Calculated properties

| Compound | Symmetry | Case | Method | Remark | Work function Φ [eV] |
|---|---|---|---|---|---|
| InAlS3 | - | Cl dopant on a S site (Cl(S)) (site 1 of 3) in a sheet, site fraction 1/24 | LDA | doubtful | 4.73 |
| (110) Fe2Co3Pt5 surface | P4/mmm | 3.8 Å thin film | HSE06 | doubtful: the cells may be in different spin or electronic states, so their differences needn't come from the stated change | 5.04 |